Simulation summary

r²SCAN with HSE06 band edges predicts that a F_O center in Ga₄SnO₇ [Pmn2₁] (Wyckoff 4b, (x, y, z) = (0.14, 0.18, 0.65)) has a trap level Et − Ev (+1/-1) of 2.59 eV and a trap depth Ec − Et (+1/-1) of 1.31 eV.